| formula | space group | functional | result |
|---|---|---|---|
| rhombohedral LaPdCuGa intermetallic | #160 | r2SCAN meta-GGA | interband ε2 (0.5 eV) 93; interband ε2 (0.75 eV) 38; interband ε2 (1 eV) 19; interband ε2 (1.25 eV) 23; interband ε2 (1.5 eV) 21; interband ε2 (2 eV) 10 |
| Y4Pt5Zn | C2/m | r2SCAN meta-GGA | permittivity at 633 nm (ε1) -0.65; permittivity at 633 nm (ε2) 13 |
| tetragonal strontium niobium phosphide (SrNbP) | #129 | r2SCAN+rVV10 | interband ε2 (3 eV) 15; interband ε2 (5 eV) 6.6 |
| monoclinic tin tantalum sulfide (SnTaS4) | #12 | r2SCAN+rVV10 | states at Fermi level with spin-orbit coupling 0.44 per eV per atom |
| cubic thallium cadmium plutonium oxide (Tl4CdPu3O12) | #229 | r2SCAN+U | magnetic moment 0.30 μB/atom |
| orthorhombic MgGa3Sn intermetallic | #59 | r2SCAN meta-GGA | electrons per atom (filled shells, Sn 5p) 2.3; band centre from the Fermi level (filled shells, Sn 5p) -3.14 eV |
| SrAu2Ga2Sn | P-3m1 | r2SCAN meta-GGA | field gradient Vzz (Sr) 0.43 ×10²¹ V/m²; field gradient's asymmetry (Sr) 0.00; quadrupole coupling size (Sr) 3.17 MHz; highest NQR line (Sr) 0.528 MHz; field gradient Vzz (Ga) 9.95 ×10²¹ V/m²; field gradient's asymmetry (Ga) 0.00 |
| monoclinic zirconium tin fluoride (ZrSn2F8) | #12 | r2SCAN+rVV10 | mean Bader charge (Zr) 2.90 e; mean Bader charge (Sn) 1.68 e; mean Bader charge (F) -0.78 e |
| Rb2TcI2Br4 | C2/m | r2SCAN+rVV10 | sizes of spin moments (with spin-orbit coupling, Tc) 2.20 μB |
| orthorhombic Cs2CuCl3F | #71 | HSE06 hybrid DFT | calculated least direct gap 3.01 eV |
| VP | Pnma | r2SCAN meta-GGA | interband ε2 (0.5 eV) 52; interband ε2 (0.75 eV) 37; interband ε2 (1 eV) 34; interband ε2 (1.25 eV) 29; interband ε2 (1.5 eV) 31; interband ε2 (2 eV) 18 |
| monoclinic lithium manganese bromide (LiMn5Br12) | #12 | r2SCAN+U+rVV10 | mean Bader charge (Li) 0.91 e; mean Bader charge (Mn) 1.37 e; mean Bader charge (Br) -0.64 e |
| cubic ScCoRuAl intermetallic | #216 | r2SCAN meta-GGA | wavelength (dip in reflectance) 420 nm; reflectance (dip in reflectance) 38 % |
| hexagonal lanthanum oxyselenide | #194 | r2SCAN shifted to the HSE06 gap | refractive index at 589 nm (across c) 2.29; refractive index at 589 nm (along c) 2.36 |
| tetragonal Hf3Ni12Sn intermetallic | #123 | r2SCAN meta-GGA | calculated band gap 0.00 eV |
| cubic barium iridium tantalum oxide (Ba2IrTaO6) | #225 | r2SCAN meta-GGA | gap slope with pressure 24.0 meV/GPa; calculated gap slope with log volume -4.51 eV; calculated least direct gap slope with log volume -4.52 eV; hydrostatic bulk modulus 188 GPa |
| Sc7CBr12 | R3 | r2SCAN+rVV10 | bulk over shear modulus 1.37; longitudinal sound speed 3.85 km/s; transverse sound speed 2.34 km/s; mean sound speed 2.59 km/s; Debye temperature 265 K; minimum lattice thermal conductivity 0.56 W/(m K) |
| YAsTe | Pnma | r2SCAN+rVV10 | bulk modulus 64 GPa |
| Na3SmDy2Se6 | C2/m | r2SCAN+rVV10 | distance to the next valence band 0.00 eV |
| cubic barium lanthanum manganese oxide (BaLa3Mn4O12) | #229 | r2SCAN+U | colour CIELAB (L*) 46; colour CIELAB (a*) 13; colour CIELAB (b*) 28; colour CIELAB (C*) 31 |
| cubic Ba3Ag4Al4 intermetallic | #217 | r2SCAN meta-GGA | volume 26.2 Å³/atom |
| orthorhombic Y6Ru5In intermetallic | #65 | r2SCAN meta-GGA | permittivity at 633 nm (ε1) -4.6; permittivity at 633 nm (ε2) 12 |
| tetragonal Pd9ZnIn2 intermetallic | #123 | r2SCAN meta-GGA | interband ε2 (0.5 eV) 54; interband ε2 (0.75 eV) 41; interband ε2 (1 eV) 28; interband ε2 (1.25 eV) 19; interband ε2 (1.5 eV) 23; interband ε2 (2 eV) 25 |
| orthorhombic Ca3Al11 intermetallic | #71 | r2SCAN meta-GGA | electrons per atom (filled shells, Al 3p) 2.4; band centre from the Fermi level (filled shells, Al 3p) -3.29 eV |
| triclinic chromium niobium selenide (CrNb3Se6) | #1 | r2SCAN meta-GGA | nearest neighbours (Nb–Se) 2.51 Å; nearest neighbours (Cr–Se) 2.53 Å |
| monoclinic potassium radium tantalum sulfide (KRaTaS4) | #11 | r2SCAN+rVV10 | volume 30.4 Å³/atom |
| Cu2MnTi3(PO4)6 | P1 | r2SCAN+U | site moments (Mn) 3.34 μB |
| triclinic C21H15NO3 | #2 | r2SCAN+rVV10 shifted to the HSE06 gap | calculated onset above band gap 0.00 eV; onset of direct absorption at 10 per μm 2.81 eV; direct absorption at 589 nm 0.00 per μm; efficiency of an ideal solar cell 0.5 μm thick by direct absorption 6.5 % |
| VPdPt | Cmcm | r2SCAN meta-GGA | states at the Fermi level per eV per atom of its element (V 3d) 0.67; states at the Fermi level per eV per atom of its element (Pd 4d) 0.36; states at the Fermi level per eV per atom of its element (Pt 5d) 0.25 |
| triclinic barium vanadium nitride (Ba4VN4) | #2 | r2SCAN meta-GGA | energy above hull 26 meV/atom; cohesive energy 4.59 eV/atom; density 5.31 g/cm³ |
| La2Mg15Ag2 | R-3m | r2SCAN meta-GGA | interband ε2 (0.5 eV) 118; interband ε2 (0.75 eV) 66; interband ε2 (1 eV) 38; interband ε2 (1.25 eV) 32; interband ε2 (1.5 eV) 34; interband ε2 (2 eV) 17 |
| Ca4Mg3Al | P4/mmm | r2SCAN meta-GGA | elastic constant (C11) 41.6 GPa; elastic constant (C12) 22.1 GPa; elastic constant (C13) 24.9 GPa; elastic constant (C33) 36.8 GPa; elastic constant (C44) 34.0 GPa; elastic constant (C66) 29.3 GPa |